DFT results

Crystal & Symmetry & System & Functional & Remark & Result \\
\hline
SrSnS$_2$ & Pmn2$_1$ & (010) surface plane, 11.8-Å-thick slab & WC & - & calculated smallest direct gap 0.571 eV \\
Sn$_3$Pt$_2$S$_8$Se$_2$ & P3m1 & P atom occupying a S lattice site (site 5 of 8), 1 in every 24 substituted & TM & doubtful: it includes the strain energy of another functional's geometry & substitution energy 0.88 eV \\
LaNiGe & P6$_3$/mmc & (11$\bar{2}$0) surface plane, 4.1-Å-thick slab & r2SCAN & - & surface energy 1.31 J/m² \\
CaCo2P2 & P4/nmm & (100) surface, 15.4 Å film & HISS & doubtful: it includes the strain energy of another functional's geometry & surface energy 1.17 J/m² \\
ordered Rb$_{0.2}$K$_{0.8}$F & C2/m & (100) surface plane, 11.0-Å-thick slab & PBEsol & - & ionization potential 5.29 eV \\
Zr2C & C2/m & - & HSEsol & - & density of states within about 0.4 eV of the Fermi level 0.447 states/eV per atom \\
BaLaAgS$_3$ & Cmcm & Br atom occupying a S lattice site (5-fold site), 1 in every 18 substituted & SevenNet-l3i5 (machine-learned potential) & - & substitution energy -0.46 eV \\
Sn2TiO4 & P42/mbc & Li substituting for Sn, 1 in 8 & r2SCAN & - & lattice constant c 5.951 Å; mean distance from the doped site to its 3 nearest neighbours 1.879 Å; change in volume per atom -3.502 % \\
Ti$_3$Cu$_3$S$_8$ & R$\bar{3}$m & - & PET-MAD-S 1.6 (machine-learned potential) & - & energy of formation -1.12 eV per atom \\
CoAuSn$_4$ & - & thin film exposing the (10$\bar{1}$0) face, parent-cubic {211} orientation, with a thickness of about 8 Å & HSE12s & - & work function 4.49 eV \\
Hf3Zr2S4Se6 & - & Sb substituting for Hf (next to 6 Se) in a sheet, 1 in 6 & r2SCAN & doubtful & work function 5.99 eV \\
MgScAu$_2$Si$_2$ & Amm2 & Sn atom occupying a Si lattice site, 1 in every 8 substituted & r2SCAN & - & density of states within about 0.4 eV of the Fermi level 0.296 states/eV per atom \\